Calculated properties

| Formula | Case | Method | Remark | Result |
|---|---|---|---|---|
| near-interface Ga dangling bond backed by three As, HfO₂ on GaAs(110) | 1.0 Å into the GaAs from interface 2, the lower (110) face of GaAs against HfO2, total charge +1, reaction: Ga-H + H on an anion → bare Ga + H2 | HISS | one path at one site in one model; not checked against measurements | energy of the transition state relative to the final state 0.55 eV |
| oxygen vacancy near the a-Al₂O₃/a-InGa₃Zn₂O₈ interface | 2.0 Å into the amorphous Al2O3 from interface 1, total charge +1, reaction: H in the O vacancy → the vacancy + H on a nearby anion | r2SCAN | one path at one site in one model; the products have a lower arrangement; not checked against measurements | energy of the transition state relative to the final state 0.89 eV; ΔE = E_final − E_initial 1.53 eV |
| host O atom near the interface of a-Al₂O₃ on a-InGaZn₄O₇ | 3.7 Å into the amorphous InGaZn4O7 from interface 1, total charge +1, reaction: O-H → H on another O, sought towards the channel's middle | r2SCAN | one path at one site in one model; not checked against measurements | energy of the transition state relative to the final state 0.12 eV |
| otherwise H-saturated Si(001)(2×1) | reaction SnH3* + H* → SnH2* + H2(g) (elimination from an adsorbed fragment; the group's H leaves with the other site's H) at neighbouring atoms of two dimers in one row (Ge-SnH3 and Ge-H), surface supercell of 2.36 nm² | HSE06-D3(BJ)//r2SCAN+rVV10 | not checked against measurements; a spin crossing wasn't calculated; its electronic state is in doubt; the path's product lies well above the lowest | Ea,rev (from adsorbed products) 0.09 eV |
| threefold-coordinated Si with a dangling bond and three Si neighbours near the interface of SiO₂ with Si₀.₇₅Ge₀.₂₅(001) pseudomorphically strained to Si | 0.8 Å into the Si0.75Ge0.25 from interface 2, total charge 0, reaction: Si• + H2O → Si-OH + H | HSE06 | one path at one site in one model; the bonds that change differ from those named; the released atom ends up bonded, not free; not checked against measurements | energy of the transition state relative to the final state 0.92 eV |
| a-SiO₂ surface, OH coverage 4.1 nm⁻² | reaction O-SiH2(NHtBu)* + H2O → O-SiH2(OH)* + tBuNH2 (co-reactant's ligand exchange; following O-H* + SiH2(NHtBu)2 → O-SiH2(NHtBu)* + tBuNH2; the grafted Si is bonded to one O of the surface), surface supercell of 1.45 nm² | r2SCAN+rVV10 | this method missed its lab check on barriers; a higher saddle may lie on the way; one patch of a glass that a learned potential made; the by-product is still bonded | Ea,rev (from adsorbed products) 0.20 eV |
| amorphous Si₃N₄ slab bearing 4.3 NH₂ and 4.3 NH per square nanometer of surface | etch step (*N)3Si(NH2) + HF(g) → (*N)2SiF(NH2) + *NH (HF breaking the Si-N back bond), reaction site: Si, initial bonds to N: 1.72, 1.75, 1.77 and 1.77 Å, bond broken: 1.77 Å, cell area: 1.16 nm² | RPBE//r2SCAN+rVV10 | r2SCAN+rVV10 missed its lab check on barriers; a higher saddle may lie on the way; its edge-sharing tetrahedra may be unusually reactive; one patch of a glass that a learned potential made; one site of one small amorphous model; the saddle covers only a later part of the step; the saddle covers only part of the step; the surface is metastable, as it has a lower form | backward activation energy Ea,b 1.96 eV |
| 2×1-reconstructed clean Si(001) | reaction GeH4(g) → GeH3* + H* (dissociative adsorption) at neighbouring atoms of two dimers in one row (bare Si and bare Si), surface supercell of 2.36 nm² | RPBE//r2SCAN+rVV10 | r2SCAN+rVV10 missed its lab check on barriers; other bonds change too; the product isn't quite the equation's | ΔE‡_rev 1.49 eV |
| near-interface Ga dangling bond backed by three N, Al₂SiO₅ on GaN(0001) | 0.9 Å into the GaN from interface 1, the Ga face, (0001), of GaN against Al2SiO5, total charge 0, reaction: Ga• + HF → Ga-F + H | RPBE | one path at one site in one model; not checked against measurements | energy of the transition state relative to the final state 0.57 eV |
| hydrogen-passivated Ge(100)-2×1 surface with one hydrogen atom on each dimer atom | etch step (*Ge)GeF3 + HF(g) + H2O(g) → *GeH + GeF4(g) + H2O(g) (HF breaking the last Ge-Ge back bond, with H2O as the proton's relay; once the site has reacted with 2 HF), in-plane cell area of 1.28 nm² | RPBE//r2SCAN+rVV10 | r2SCAN+rVV10 missed its lab check on barriers; may include the relief of strain in an etched pit | Ea,rev (from adsorbed products) 1.21 eV |
| V_N near the Si₃N₄/GaN interface on the polar faces of GaN | 3.9 Å into the GaN from interface 1, the Ga face, (0001), of GaN against Si3N4, total charge +2, reaction: H in the N vacancy → the vacancy + H on a nearby anion | HSE06 | one path at one site in one model; a higher saddle may be missing; the products have a lower arrangement; not checked against measurements | energy of the transition state relative to the final state 1.11 eV |
| oxygen vacancy near the a-HfO₂/a-InGa₃Zn₂O₈ interface | 5.5 Å into the amorphous HfO2 from interface 2, total charge 0, reaction: the O vacancy + H2 → 2 H on its cations | RPBE | one path at one site in one model; the H2 is bound to the site; may include a change elsewhere in the stack; more than one step, with one saddle converged; a lower spin state wasn't relaxed; not checked against measurements | energy of the transition state relative to the final state 1.86 eV |
| monoclinic HfO₂(001) after amination, with 3.8 bridging NH₂ and 3.8 bridging OH per nm² | etch step *Hf + *OH + HCl(g) + H2O(g) → *Hf-Cl + H2O(g) + H2O(g) (HCl turning OH into H2O, with H2O as the proton's relay), cell area 1.06 nm² | ωB97M-V//r2SCAN+rVV10 | not checked against measurements; a barrierless path may exist; other bonds change too; the surface is metastable, as it has a lower form | reverse activation barrier relative to the adsorbed products 1.29 eV; effective barrier including desorption, defined as the largest rise from any state to a later state 2.74 eV |
| host O atom near the interface of a-HfO₂ on a-InGaZn₄O₇ | 2.0 Å into the amorphous InGaZn4O7 from interface 2, total charge +1, reaction: O-H → H on another O, sought towards the channel's middle | r2SCAN | one path at one site in one model; not checked against measurements | energy of the transition state relative to the final state 1.19 eV |
| dangling bond on a Si atom with two Si-Ge bonds and one Si-O bond near the interface of a HfO₂/SiO₂ gate stack on Si₀.₇₅Ge₀.₂₅(001) pseudomorphically strained to Si | 0.4 Å into the Si0.75Ge0.25 from interface 4, the lower (001) face of Si0.75Ge0.25 against SiO2, total charge 0, reaction: Si-H + NH3 → Si-NH2 + H2 | r2SCAN | one path at one site in one model; the products have a lower arrangement; not checked against measurements | energy of the transition state relative to the final state 1.41 eV; ΔE = E_final − E_initial 1.34 eV |
| near-interface dangling-bond defect on a Si atom bonded to three other Si atoms, in HfO₂/SiO₂ on (001) silicon | 0.6 Å into the Si from interface 4, the lower (001) face of Si against SiO2, total charge 0, reaction: Si-H → bare Si + H on a nearby anion | HSE06 | one path at one site in one model; the products have a lower arrangement; this method missed its lab check | energy of the transition state relative to the final state 0.18 eV; ΔE = E_final − E_initial 2.04 eV |